Computed values

rev-vdW-DF2 predicts that a 3-layer stack of BN in Ab Ba Ab stacking (stacking written from the bottom layer up, anion sites capitalized) (remark: not checked against measurements) has a Δz between the facing atomic planes of layers 1 and 2 (bottom layer = 1) of 3.285 Å and a Δz between the facing atomic planes of layers 2 and 3 (bottom layer = 1) of 3.285 Å.
PBE0-D3(BJ)//ωB97X-D3(BJ) gives the ligand redistribution AlH(CH3)2(g) + SiH2Cl2(g) → AlH2(CH3)(g) + SiHCl2CH3(g) (remark: not checked against measurements) a ΔH‡ (298 K, singlet path, vs. separated reactants) of 49.7 kJ mol⁻¹.
r²SCAN-D4/SMD//B3LYP-D4 with no outer waters predicts that the aqueous conversion of [Zr(C4H3O6)(OH)(H2O)3] (pentagonal bipyramidal, singlet, ligand bound by 1 alcohol O and 2 carboxyl O, protonated at alcohol O) to [Zr(C4H4O6)(OH)2(H2O)2] (octahedral, singlet, ligand bound by 2 carboxyl O, protonated at alcohol O ×2) (balanced by liquid water; ligand, in any protonation state: L-tartrate) (remark: not checked against measurements) has a standard ΔG at 25 °C of 6.5 kJ mol⁻¹.
optB88-vdW//rev-vdW-DF2 gives the splitting of surface-bound C2H4 into surface-bound CH2CH and one hydrogen adatom on the (001) face of beta-Mo2N terminated by molybdenum and nitrogen (remark: not checked against measurements) a ΔE of reaction with adsorbates at infinite separation of 0.06 eV.
r²SCAN+rVV10 predicts that the reaction SiH2Cl* → SiH2* + Cl* (decomposition of an adsorbed fragment; the group's Cl moves to a surface Si atom that is three or more bonds from its site, and its Si atom bonds to a surface Ge atom that is two bonds from its site) at the two atoms of one dimer (Si-SiH2Cl and Si-Cl) on otherwise clean pseudomorphic Si0.5Ge0.5(001)-2×1 on Si (−2.0% in-plane strain) (2.36 nm² simulation cell) (remark: one random arrangement of the alloy; the reference surface relaxed to a lower form) has a R(Cl-Si) in the transition-state geometry, new bond of 2.27 Å, a R(Si-Ge) in the transition-state geometry, new bond of 3.04 Å, a transition-state interatomic distance of the Si–Cl bond broken in the reaction of 2.61 Å and a lower bound on the imaginary frequency of the transition state of 184 cm-1.
RPBE//rev-vdW-DF2 gives the reaction SiFCH3* → CH3* + SiF* on Si-terminated tetragonal WSi2(112) an E_TS − E_IS, with the adsorbed reactant as initial state of 1.28 eV.
rev-vdW-DF2 predicts that the elementary step CH3C(CH2)C(CH2)(CH3)O* + O* → CH3C(CH)C(CH2)(CH3)O* + OH* on Ru(0001) has a d_TS(C-H), breaking bond of 1.52 Å, a d(H–O) at the transition state for the incipient bond of 1.29 Å, a magnitude of the imaginary vibrational wavenumber at the saddle point, slab kept rigid of 1593 cm-1, a net Bader charge on the adsorbate in the activated complex of -1.61 e and a ZPE correction to the forward barrier of -0.16 eV.
r2SCAN gives an O atom (bonded to 1 In, 1 Ga and 1 Zn; to 2 In, 1 Ga and 1 Zn without the defect; 2.62 Å from the defect) at an O vacancy holding two H (charge 0; as two H on metals; the missing O was bonded to 2 In and 1 Ga; nearest metals Ga at 1.8 Å, In at 2.1 Å, Zn at 3.0 Å, In at 3.2 Å and Zn at 3.4 Å) in a-InGaZnO (In:Ga:Zn = 5:1:6) (remark: not checked against measurements; a learned potential made the glass; includes a lasting rearrangement of the glass; with the core hole its sign may differ) an O 1s binding energy shift without final-state effects, relative to the O average in the defect-free film of 0.36 eV and an O 1s binding energy shift in the initial-state approximation, relative to the same atom without the defect of -0.65 eV.
HSE06 band edges on the r²SCAN+rVV10 line-up gives a shorted capacitor of wurtzite AlN (0001) between Ta(111) electrodes (8 cation planes thick, bcc Ta strained to fit the film, abrupt single-domain model) (remark: this method missed its lab check; an electrode reconstructed) a φ_Bn at the interface where P points from the electrode into the film of 2.61 eV, an electron Schottky barrier height with polarization pointing toward the interface of 2.71 eV, a φ_Bp at the interface where P points from the electrode into the film of 3.06 eV and a hole SBH at the interface on the head side of the polarization vector of 2.97 eV.
r2SCAN predicts that F solute at the Σ7(321)[-111] STGB of fcc Rh (Rh substitutional site, 0.8 Å off the boundary plane, 1 solute/0.81 nm²) (remark: this method missed its lab check) has a solute binding energy relative to a substitutional site in bulk Rh, negative if bound of -1.18 eV.
scalar-relativistic ωB97M-V predicts that a pair of neutral Ne and Pd atoms in vacuum (most stable electronic state found, E = 0 for the dissociated atoms) (remark: not checked against measurements) has an interaction energy at a separation of 0.5 Å of 909.3 eV, an interaction energy at a separation of 0.6 Å of 502.3 eV, an interaction energy at a separation of 0.7 Å of 294.6 eV, an interaction energy at a separation of 0.8 Å of 181.3 eV, an interaction energy at a separation of 0.9 Å of 114.7 eV and an interaction energy at a separation of 1 Å of 73.02 eV.
B3LYP-D4/C-PCM gives the first transition state in the aqueous cleavage of the Si-N bond of Si(NH2)2F-NHSiH3 (a cluster model of silicon nitride) by acid hydrolysis with H3O⁺ (6 further explicit waters, etchant at 1 mol/L, associative path; at this point: Si-O forms) a length of the Si–N bond to the leaving group of 1.690 Å, an imaginary frequency (absolute value) of 93 cm-1, a Si-O distance (forming bond) of 2.466 Å and a forming bond–leaving group bond angle of 81 degrees.